{"formula": "TaNbSb₂", "sg": "Cc", "xc": "r2SCAN0", "remark": "doubtful: it includes the strain energy of another functional's geometry", "ΔE relative to the Pc configuration [meV/atom]": 0.159}
{"formula": "MgZn₃O₄", "sg": "Cc", "xc": "rSCAN", "remark": "doubtful: it includes the strain energy of another functional's geometry", "ΔE relative to the Pc configuration [meV/atom]": 0.156}
{"formula": "TaNbP2", "sg": "P1", "case": "Cm order", "xc": "HSEsol", "remark": "doubtful: it includes the strain energy of another functional's geometry", "ΔE relative to the Pc configuration [meV/atom]": -0.071}